Task: estimate the DFT-HSE06 result for double perovskite Ba2CaReO6 in I4/m.
Answer: DOS near E_F (about ±0.2 eV) 0.408 states/eV per atom

Q: What does TM give for monoclinic Co2 Ga3 In1 Y4 in Cm?
A: The DOS near E_F (about ±0.2 eV) is 0.855 states/eV per atom.

Task: estimate the DFT-r2SCAN result for monoclinic Co2 Pd1 Sn4 in C2/m ((100) in-plane biaxial strain of +1.6%).
Answer: DOS near E_F (about ±0.2 eV) 0.616 states/eV per atom, ΔE vs. the undeformed cell 5.968 meV per atom and average in-plane normal stress (+ tensile, − compressive) 3.072 GPa

Task: estimate the DFT-PBEsol result for orthorhombic Mn1 Ru3 in Pmmn ((001) in-plane biaxial strain of -2.4%).
Answer: DOS near E_F (about ±0.2 eV) 0.867 states/eV per atom, ΔE vs. the undeformed cell 33.08 meV per atom and average in-plane normal stress (+ tensile, − compressive) -18.18 GPa

Q: What does N12 give for tetragonal Fe2 Ir1 Rh1 Zr4 in P4/mmm?
A: The DOS near E_F (about ±0.2 eV) is 0.687 states/eV per atom, the spin polarization around the Fermi energy is 28.50 % and the largest atomic spin magnetic moment is 1.259 μB.

Task: estimate the DFT-HSE06 result for OsO3 in P6/mmm.
Answer: DOS near E_F (about ±0.2 eV) 0.360 states/eV per atom and average v_F 6.884 10⁵ m/s

Task: estimate the r2SCAN+D3(BJ) result for trigonal Se2 Te4 V3 in P3m1.
Answer: DOS near E_F (about ±0.2 eV) 0.213 states/eV per atom, spin polarization around the Fermi energy 41.43 % and largest atomic spin magnetic moment 1.309 μB

Task: estimate the DFT (LDA) result for tetragonal Ni2 Rh1 W1 in P4/mmm.
Answer: DOS near E_F (about ±0.2 eV) 1.358 states/eV per atom and average v_F 2.155 10⁵ m/s

Task: estimate the mBEEF result for trigonal B4 N1 P2 Sb1 in P3m1.
Answer: DOS near E_F (about ±0.2 eV) 0.098 states/eV per atom

Q: What does LAK give for hexagonal Cr1 N5 Nb2 Ta2 in P-6m2?
A: The DOS near E_F (about ±0.2 eV) is 0.218 states/eV per atom, the spin polarization around the Fermi energy is 32.13 % and the largest atomic spin magnetic moment is 1.468 μB.

Q: What does DFT-r2SCAN give for trigonal C2 Mo1 N2 Nb3 in P3m1?
A: The DOS near E_F (about ±0.2 eV) is 0.272 states/eV per atom.

Q: What does SCAN give for BaAu2AlGa in Pmm2 (+3.6% shear strain between [010] and [001])?
A: The DOS near E_F (about ±0.2 eV) is 0.540 states/eV per atom.

Q: What does HISS give for tetragonal La1 Ni1 Si1 in I41md?
A: The DOS near E_F (about ±0.2 eV) is 0.507 states/eV per atom.

Q: What does DFT-HSE06 give for Hf6CN2 in P-31m (-0.5% biaxial strain in the (10-10) plane)?
A: The DOS near E_F (about ±0.2 eV) is 0.588 states/eV per atom, the ΔE vs. the undeformed cell is 1.066 meV per atom and the average in-plane normal stress (+ tensile, − compressive) is -2.123 GPa.

Q: What does DFT-HSE06 give for hexagonal As1 La1 Ni1 in P63/mmc?
A: The DOS near E_F (about ±0.2 eV) is 0.164 states/eV per atom.

Task: estimate the rev-vdW-DF2 result for GaSnBi in I4mm (+0.5% biaxial strain in the (100) plane).
Answer: DOS near E_F (about ±0.2 eV) 0.519 states/eV per atom and average v_F 10.57 10⁵ m/s

Task: estimate the DFT-PBEsol result for cubic Pt1 Ti3 in Pm-3n (+0.75% shear deformation between [110] and [001]).
Answer: DOS near E_F (about ±0.2 eV) 1.227 states/eV per atom, ΔE vs. the undeformed cell 0.170 meV per atom and σ_shear 0.451 GPa

Q: What does vdW-DF3-opt1 give for orthorhombic Ir2 Ta3 V1 in Fmm2 (same cell size and shape as Ta3VCo2)?
A: The DOS near E_F (about ±0.2 eV) is 0.729 states/eV per atom.

Task: estimate the N12 result for cubic Fe1 Si1 in Pm-3m (-1.5% strain along the [001] axis, no transverse cell relaxation).
Answer: DOS near E_F (about ±0.2 eV) 0.382 states/eV per atom, ΔE vs. the undeformed cell 3.834 meV per atom and uniaxial stress (tension positive) -7.076 GPa

Q: What does DFT-HSE06 give for trigonal Al2 Cu1 Pt3 in P3m1?
A: The DOS near E_F (about ±0.2 eV) is 0.307 states/eV per atom, the G_H is 49.76 GPa, the modulus of elasticity (Hill average) is 136.2 GPa, the C11 is 225.9 GPa, the C12 is 144.3 GPa and the C13 is 125.5 GPa.

Task: estimate the DFT-HSE06 result for orthorhombic Al1 B2 N2 Sb1 in Imm2 (same cell size and shape as AlB2N2As).
Answer: DOS near E_F (about ±0.2 eV) 0.144 states/eV per atom

Q: What does DFT-HSE06 give for orthorhombic Bi2 Sb1 Ti1 in Cmc21?
A: The DOS near E_F (about ±0.2 eV) is 0.451 states/eV per atom, the G_H is 40.18 GPa, the modulus of elasticity (Hill average) is 101.2 GPa, the Poisson's ratio (Voigt–Reuss–Hill average) is 0.259, the aggregate compressional wave velocity V_P is 3.547 km s⁻¹ and the aggregate shear-wave velocity V_S is 2.023 km s⁻¹.

Task: estimate the DFT-r2SCAN result for orthorhombic Au1 Ru1 Y1 in Imma (same cell size and shape as YRuIr).
Answer: DOS near E_F (about ±0.2 eV) 0.726 states/eV per atom

Task: estimate the DFT-PBEsol result for tetragonal Al4 Cu3 Ge1 La2 in P-4m2.
Answer: DOS near E_F (about ±0.2 eV) 0.416 states/eV per atom